cleavage of the Si–O bond by aqueous HF2⁻ in the Si(OSiH3)(OH)2-OSiH3 cluster model of SiO2, associative attack at 1 molar etchant, with 6 more water molecules included explicitly
functional: r²SCAN-D4/SMD//B3LYP-D4
remark: this method missed its lab check
Gibbs free energy of the reactant complex relative to the separated reactants at 25 °C: 9.0 kJ/mol
relative Gibbs energy of TS1 (Si-F formation, 25 °C, separated reactants taken as zero): 35.1 kJ/mol
Gibbs free energy of the first intermediate (adduct) relative to the separated reactants at 25 °C: 32.5 kJ/mol
relative Gibbs energy of the adduct INT2 (25 °C, separated reactants as zero): 33.9 kJ/mol
G_rel of the 3rd TS (Si-O bond-breaking step, T = 25 °C, zero at isolated reactants): 34.2 kJ/mol
product-complex free energy at 25 °C, referenced to the free reactants: 13.5 kJ/mol

amorphous GaZnO_x (Ga/Zn = 1/5), O atom (bonded to 4 Zn; 2.87 Å from the defect) at an O vacancy (charge 0; the missing O was bonded to 4 Zn; nearest metals Zn at 1.6 Å, Zn at 1.7 Å, Zn at 1.7 Å, Zn at 2.0 Å and Zn at 3.1 Å)
functional: HSE06 on r²SCAN geometries
remark: such values missed their lab check; a learned potential made the glass
¹⁷O quadrupolar coupling constant C_Q: 2.69 MHz

amorphous GaZnO_x (Ga/Zn = 1/1), Ga atom (bonded to 4 O at 1.80 to 1.84 Å), quenched sample no. 8, free of defects
functional: HSE06 on r²SCAN geometries
remark: such values missed their lab check; a learned potential made the glass
nuclear quadrupole coupling constant C_Q of ⁷¹Ga: -8.1 MHz

OH-terminated α-cristobalite SiO2(101) with 4.9 single Si-OH groups per nm², those unreacted O-H bonds that were held in place (4 per cell) around the step O-H* + HfCp2Me2 → O-Hf(C5H5)2Me* + CH4, cell area 1.6 nm²
functional: finite-field PBEsol
remark: not checked against measurements; the product may have lower forms; each bond is taken as a local mode
summed IR stretch intensity (after the step, E ⊥ surface): 25 km/mol

reaction 1/2 [RhCl(PF3)2]2(g) + 1/4 CH3OH(g) → Rh(s) + 2 PF3(g) + 1/4 CO(g) + HCl(g)
functional: RPBE//rev-vdW-DF2
remark: this method missed its lab check, putting depositions too far uphill
electronic energy change of the reaction, ΔE: 1.27 eV
reaction free energy ΔG(T = 200 °C, p_i = 1 bar for each gas): -0.83 eV
reaction free energy ΔG(T = 300 °C, p_i = 1 bar for each gas): -1.22 eV
reaction free energy ΔG(T = 400 °C, p_i = 1 bar for each gas): -1.59 eV

Ta2AlC (P63/mmc, hexagonal), Os replacing C (Os_C)
functional: r²SCAN
remark: not checked against measurements; the whole cell distorts, so it may depend on the cell's size
solution energy of Os relative to bulk Os and diamond: 6.02 eV

an antiparallel bilayer of GaSe-type GaTe in AbbA CbbC stacking, sites lettered from the bottom, anions in capitals
functional: optB86b-vdW
remark: not checked against measurements; sensitive to the choice of valence shells
energy difference from the AbbA BaaB stacking: -5.08 meV per unit cell
van der Waals gap (distance between facing atomic planes): 3.371 Å

wurtzite-type ZnO(0001) capacitor with Ti-terminated TiN(111) electrodes at zero bias, film: 8 cation layers, single domain, electrodes: rock-salt TiN strained to film
functional: r²SCAN+rVV10
remark: the same calculation in HSE06 missed its lab check; an interface reacted; sensitive to the k-mesh; carriers spilled into the film in r2SCAN+rVV10, so barriers and fields reflect a pinned band edge, not the interface
Φ_n (P pointing away from the interface): -1.22 eV
electron Schottky barrier height with polarization pointing toward the interface: -0.71 eV
p-type Schottky barrier with polarisation pointing away from the interface: 2.41 eV
hole injection barrier at the electrode to which the polarization points: 1.90 eV